First-principles data

Compound & Symmetry & System & Functional & Formation enthalpy [eV/atom] \\
\hline
ZnTi2GeS6 & Pm & - & r2SCAN+rVV10 & -1.14 \\
Si$_{14}$Bi$_{15}$Se$_6$ & Cm & spin-paired calculation & r2SCAN+rVV10 & -0.07 \\